wurtzite AlN with Sc on 16.7% of the cation sites, (0001) film at +3% biaxial strain, one quasi-random Al40Sc8N48 cell by r²SCAN+rVV10 → mass density 3.242 g/cm^3, effective polar phonon frequency perpendicular to c 603 1/cm, effective polar-mode frequency along the c-axis 500 1/cm
wurtzite AlN with Yb on 25% of the cation sites, stress-free, one quasi-random Al36Yb12N48 cell by r²SCAN+rVV10 → mass density 5.478 g/cm^3, effective polar phonon frequency perpendicular to c 593 1/cm, effective polar-mode frequency along the c-axis 499 1/cm
Ti-doped tetragonal ZrO2 (P42/nmc) with 3.12% of the cation sites substituted, zero external stress, random alloy modelled by one Zr31TiO64 SQS by r²SCAN+rVV10 → mass density 6.041 g/cm^3, effective IR-active phonon frequency 213 1/cm
polar orthorhombic (Pca21) Hf0.5Zr0.5O2 with Si on 6.25% of the cation sites, (111)-oriented film at -2% biaxial strain, single Hf15Zr15Si2O64 special quasirandom structure by r²SCAN+rVV10 → mass density 8.119 g/cm^3, effective IR-active phonon frequency 283 1/cm
wurtzite AlN with Ca on 33.3% of the cation sites and V on 16.7% of the cation sites, stress-free, one quasi-random Al24Ca16V8N48 cell by r²SCAN+rVV10 → mass density 3.216 g/cm^3, effective polar phonon frequency perpendicular to c 447 1/cm, effective polar-mode frequency along the c-axis 435 1/cm
wz-AlN:Mg,Si with 8.33% Mg and 8.33% Si as percentages of all cation sites, (0001)-oriented film at -1% biaxial strain, single Al40Mg4Si4N48 special quasirandom structure by r²SCAN+rVV10 → mass density 3.300 g/cm^3, effective polar phonon frequency perpendicular to c 681 1/cm, effective polar-mode frequency along the c-axis 626 1/cm
polar orthorhombic (Pca21) ZrO2 with Co on 9.38% of the cation sites and compensating vacancies on 4.69% of the O sites, zero external stress, random alloy modelled by one Zr29Co3O61 SQS by r²SCAN+rVV10 → mass density 5.838 g/cm^3, effective IR-active phonon frequency 304 1/cm
wz-AlN:Zn,Zr with 16.7% Zn and 16.7% Zr as percentages of all cation sites, (0001)-oriented film at -2% biaxial strain, single Al32Zn8Zr8N48 special quasirandom structure by r²SCAN+rVV10 → mass density 4.343 g/cm^3, effective polar phonon frequency perpendicular to c 595 1/cm, effective polar-mode frequency along the c-axis 494 1/cm
solid In(C14H26N3)(Me)2 (C14H26N3 has SMILES CC(C)(C)NCc1ccc(CNC(C)(C)C)[n-]1), hypothetical molecular crystal built by substitution into the Al analogue's structure, P-1, 2 f.u. per primitive cell by rev-vdW-DF2 (remark: the real compound may be bridged, and far less volatile) → ρ 1.392 g/cm^3
cation-codoped polar orthorhombic HfO2 containing Gd (3.12% of cation sites) and Nb (3.12% of cation sites), zero external stress, random alloy modelled by one Hf30GdNbO64 SQS by r²SCAN+rVV10 → mass density 10.339 g/cm^3, effective IR-active phonon frequency 307 1/cm
Ce-doped t-ZrO2 (P42/nmc) at 12.5% of cation sites, with dopants filling successive neighbouring cation planes perpendicular to the polar-phase c axis, Zr28Ce4O64 supercell, cell shape and volume relaxed to zero stress by r²SCAN+rVV10 → mass density 6.240 g/cm^3, effective IR-active phonon frequency 213 1/cm
polar orthorhombic (Pca21) Hf0.5Zr0.5O2 with Be on 3.12% of the cation sites and compensating vacancies on 1.56% of the O sites, (001)-oriented film at -2% biaxial strain, single Zr16Hf15BeO63 special quasirandom structure by r²SCAN+rVV10 → mass density 8.192 g/cm^3, effective IR-active phonon frequency 325 1/cm